Computed values

tetragonal FeRh3 (I4/mmm) was studied in r²SCAN, where its largest spin moment within a sphere equals 3.33 μB.
C16H14CoN4O2S2 (P-1) was studied in r2SCAN+rVV10, where its largest spin moment within a sphere equals 2.47 μB.
Within r²SCAN, tetragonal MnRh2Zn (P4/mmm) is found to have a largest spin moment within a sphere of 3.78 μB.
Within r²SCAN, monoclinic AgCrZrS4 (P2/m) is found to have a largest spin moment within a sphere of 2.76 μB.
Ca2MnNb2O8 (C2/c) was studied in r2SCAN+U, where its largest spin moment within a sphere equals 4.22 μB.
tetragonal Cr2RuRh9 (P4/mmm) was studied in r²SCAN, where its largest spin moment within a sphere equals 2.74 μB.
orthorhombic TaV2Pt (Ama2) was studied in r²SCAN, where its largest spin moment within a sphere equals 1.26 μB, its mean spin splitting in the top 1 eV of filled states equals 0.025 eV, its mean spin splitting in the bottom 1 eV of empty states equals 0.045 eV, its largest spin polarisation of a current equals 14 % and its best other order less best altermagnet equals 36 meV per magnetic atom.
Cs3RbMn2Cl8 (P-3m1) was studied in r2SCAN+U+rVV10, where its largest spin moment within a sphere equals 4.28 μB.
Within r2SCAN+rVV10, GdICl2 (C2/m) is found to have a largest spin moment within a sphere of 6.95 μB.
Within r²SCAN, monoclinic Rb4IrO4 (C2/m) is found to have a largest spin moment within a sphere of 1.17 μB.
monoclinic MnZr5N6 (C2/m) was studied in r²SCAN, where its largest spin moment within a sphere equals 4.03 μB.
triclinic K4BiPu3O12 (P-1) was studied in r2SCAN+U, where its largest spin moment within a sphere equals 2.72 μB.
Within r2SCAN+U, monoclinic Ba2Mn(PO4)2 (P21/c) is found to have a largest spin moment within a sphere of 4.23 μB and a best other order less best altermagnet of -2.5 meV per magnetic atom.
trigonal Ta2NiS4 (P-3m1) was studied in r2SCAN+rVV10, where its largest spin moment within a sphere equals 0.88 μB.
Within r2SCAN+U+rVV10, Ti2VCl6 (C2/m) is found to have a largest spin moment within a sphere of 2.48 μB.
tetragonal Cm2ReO5 (I4/m) was studied in r²SCAN, where its largest spin moment within a sphere equals 6.40 μB and its best other order less best altermagnet equals -3.3 meV per magnetic atom.